| formula | symmetry | case | theory | remark | result |
|---|---|---|---|---|---|
| OH-terminated α-cristobalite SiO$_{2}$(101) bearing 4.9 single Si–OH groups per square nanometer | - | O atom (in C4H13N2OZr; bonded to H and Zr; accepting an H bond from O) of the adsorbed product of the step O-Zr(NMe2)3* + H2O → O-Zr(NMe2)2(OH)* + HNMe2 (earlier: Zr(NMe2)4 binds at O-H and loses NMe2 as HNMe2), θ = 0.61 nm⁻² | r²SCAN ΔSCF on r²SCAN+rVV10 geometries | not checked against measurements; the product may have lower forms | O 1s chemical shift referenced to the oxygen atom bonded to 2 H in the free H$_{2}$O molecule -2.53 eV; ΔBE_initial(O 1s) vs. O bonded to 2 H in H$_{2}$O(g) 0.20 eV; final-state contribution to the O 1s core-level shift relative to O bonded to 2 H in gas-phase H$_{2}$O -2.73 eV |
| a-InGaZnO$_{4}$ (low density, 5.24 g/cc) | - | O atom (neighbours Zn at 1.96 Å (which has 4 O), Zn at 1.98 Å (4 O), In at 2.19 Å (6 O), In at 2.22 Å (4 O); 2.51 Å from the defect) at an O vacancy (charge 0; the missing O was bonded to 2 In and 1 Zn; nearest metals In at 1.6 Å, In at 1.7 Å, Zn at 2.2 Å, Ga at 3.2 Å and Zn at 3.3 Å) | r²SCAN ΔSCF | not checked against measurements; a learned potential made the glass | XPS chemical shift ΔE$_{b}$ of the O 1s level relative to its mean in the defect-free film -0.20 eV |
| amorphous indium-zinc oxide (1:1 In:Zn) | - | O atom (of a hydroxyl; neighbours Zn at 2.02 Å (which has 4 O), In at 2.21 Å (6 O), Zn at 2.27 Å (5 O); H at 0.990 Å; 0.99 Å from the defect) at interstitial H (charge +1; as a hydroxyl; nearest metals Zn at 2.4 Å, In at 2.5 Å, Zn at 2.6 Å, In at 2.6 Å and In at 2.7 Å) | HSE06 ΔSCF on r²SCAN geometries | a learned potential made the glass; without the cell's charged background, about 0.2 eV higher per unit of positive charge | XPS chemical shift ΔE$_{b}$ of the O 1s level relative to its mean in the defect-free film 1.21 eV |
| orthorhombic-phase (100) HfO$_{2}$ on top of a-Al$_{2}$O$_{3}$ | - | O atom (bonded to 3 Hf at 1.97 to 2.22 Å; 1.9 Å into the orthorhombic HfO2 from the interface) in a stack | HSE06 ΔSCF | atoms' shifts narrowly missed their lab check; one small model of the interface | O 1s XPS chemical shift referenced to the mean line in the interior of the orthorhombic HfO$_{2}$ -0.11 eV |
| bare Rh(111) | - | O atom (in MoO2; bonded to Mo) of the adsorbed product of the step MoO2Cl* → MoO2* + Cl* (earlier: MoO2Cl2 dissociates at its bond to Cl), coverage 1.01 per nm² | PBEsol ΔSCF on r²SCAN+rVV10 geometries | not checked against measurements; the product may have lower forms | O 1s core-level shift (CLS) from O bound to Mo in gas-phase MoO$_{2}$Cl$_{2}$ after conversion to the vacuum scale by adding the adsorbate-free surface's work function -4.01 eV |
| anatase TiO2 | I41/amd | Ge on Ti's site, charge 0, atom: O with 1 Ge at 1.89 Å and 2 Ti at 1.92 to 2.03 Å, 1.9 Å from the defect | HSE06 ΔSCF on r²SCAN geometries | such values missed their lab check | O 1s BE shift vs. pristine crystal 0.07 eV |
| α-aluminium oxide | R$\bar{3}$c | silicon–vacancy complex (Si$_\text{Al}$–Va$_\text{O}$), charge +1, atom: O with 1 Si at 1.80 Å and 3 Al at 1.89 to 2.06 Å, 1.8 Å from the defect | r²SCAN ΔSCF | such values missed their lab check | O 1s BE shift vs. pristine crystal 0.56 eV; initial-state O 1s binding-energy shift with respect to the pristine crystal 0.89 eV; final-state term of the O 1s CLS (referenced to the defect-free bulk) -0.33 eV |
| amorphous indium-zinc oxide (1:3 In:Zn) | - | O atom (neighbours Zn at 1.92 Å (which has 3 O), Zn at 2.05 Å (4 O), Zn at 2.06 Å (4 O), In at 2.18 Å (5 O); 2.78 Å from the defect) at an O vacancy (charge +2; the missing O was bonded to 4 Zn; nearest metals Zn at 2.4 Å, Zn at 2.5 Å, Zn at 2.5 Å, Zn at 2.6 Å and Zn at 2.8 Å) | HSE06 ΔSCF on r²SCAN geometries | not checked against measurements; a learned potential made the glass; without the cell's charged background, about 0.2 eV higher per unit of positive charge | XPS chemical shift ΔE$_{b}$ of the O 1s level relative to its mean in the defect-free film 0.62 eV |